We ran DD-PBE0 on HSE06 geometries on Cl on C's site next to vanadium (V, which isn't a vacancy) on Si's site in 4H-SiC in P63mc (4H polytype, charge +2, spin 1, on the quasi-cubic site of C and the quasi-cubic site of Si, about C3v symmetry, nucleus: C with 4 Si at 1.87 to 1.89 Å, 4.02 Å from the atom with the most spin, mean of 6 alike) and found that its carbon-13 contact hyperfine coupling is 3.48 MHz, its anisotropic ¹³C HFC A_aniso (A∥ = A_iso + 2A_aniso) is 0.54 MHz and its Voronoi spin population of the atom is 0.007 electrons.